Formula; Space group; Theory; Remark; Result
L21 ScCo2Ge; -; PBE; -; "density 7.40 g/cm³; energy above competing phases 91 meV/atom; cohesive energy 4.93 eV/atom; states at Fermi level 0.37 per eV per atom"
Li2Mg; P6/mmm; PBE; -; "density 1.04 g/cm³; energy above competing phases 2 meV/atom; cohesive energy 1.61 eV/atom; states at Fermi level 0.55 per eV per atom"
ThCr2Si2-type SrPd2Sb2; -; r²SCAN; -; formation energy -0.82 eV/atom
Pb2YSbO6; Fm-3m, No. 225; r²SCAN; -; computed band gap 2.92 eV
Tm3O4Br; Cmcm, No. 63; PBE; 4f moments left out; net magnetic moment 0.00 μB/atom
LiCrH2; C2/m; r²SCAN; -; "density 2.96 g/cm³; cohesive energy 2.58 eV/atom; states at Fermi level 0.10 per eV per atom"
BaGaSnH; P3m1; HSE06; -; net magnetic moment 0.00 μB/atom
NpMnB4; Cmmm, No. 65; r²SCAN; -; formation energy -0.57 eV/atom